Calculated properties

[TPSS] Mg3TeS2 (Cmc2_1) (remark: doubtful): hole mass (harmonic mean over directions) = 3.047 m_e
[DFT (PBEsol)] NaBaSrO6I (F-43m) (remark: doubtful): hole mass (harmonic mean over directions) = 1.557 m_e
[rev-vdW-DF2] Rb2CaMgF6 (Fm-3m) (remark: doubtful): hole mass (harmonic mean over directions) = 3.313 m_e
[DFT (PBEsol)] Cd2Mg3ZnS6 (Cm): hole mass (harmonic mean over directions) = 0.533 m_e, shear modulus (Hill average) = 19.12 GPa, Young's modulus (Hill average) = 51.98 GPa, highest zone-centre vibration of the computed cell = 373.5 cm⁻¹, Poisson's ratio (Hill average) = 0.359, longitudinal speed of sound in a polycrystal = 5.065 km/s
[DFT (PBEsol)] Cu2ZnAl2Se5 (Cm): hole mass (harmonic mean over directions) = 0.582 m_e, shear modulus (Hill average) = 28.81 GPa, Young's modulus (Hill average) = 76.16 GPa, Poisson's ratio (Hill average) = 0.322, longitudinal speed of sound in a polycrystal = 4.706 km/s
[mBJ] GaB2N2P (I-4m2): hole mass (harmonic mean over directions) = 0.447 m_e
[TASK] Rb2HgSiSe4 (I-42m): hole mass (harmonic mean over directions) = 1.626 m_e
[DFT (PBEsol)] Mg4HgSSe4 (R3m): hole mass (harmonic mean over directions) = 0.287 m_e
[DFT (PBEsol)] SnGe2SiO8 (P2/m): hole mass (harmonic mean over directions) = 1.403 m_e, shear modulus (Hill average) = 128.2 GPa, Young's modulus (Hill average) = 324.5 GPa, Poisson's ratio (Hill average) = 0.266, longitudinal speed of sound in a polycrystal = 8.182 km/s
[MS0] Cs2AlF5 (P4/mmm): hole mass (harmonic mean over directions) = 4.660 m_e
[r2SCAN meta-GGA] SnAs2Te4 (R-3m) (remark: doubtful: the gap is so narrow that the bands may be inverted): hole mass (harmonic mean over directions) = 0.121 m_e
[TASK] ScGaAl2N4 (Cm): hole mass (harmonic mean over directions) = 2.005 m_e
[DFT (PBEsol)] Pb2Zn2Se3Te (R3m): hole mass (harmonic mean over directions) = 0.524 m_e
[optB86b-vdW] MgAlInSe4 (Imma) (remark: doubtful): hole mass (harmonic mean over directions) = 0.704 m_e
[MS-B86bl] Cd2Zn4SeS5 (P1): hole mass (harmonic mean over directions) = 0.358 m_e
[r2SCAN+D3(BJ)] InAl2GaTeSe3 (Cm): hole mass (harmonic mean over directions) = 0.403 m_e, highest zone-centre vibration of the computed cell = 374.6 cm⁻¹, energy of mixing from InGa3TeSe3 and InAl3TeSe3 in the Cm structure = -15.41 meV/atom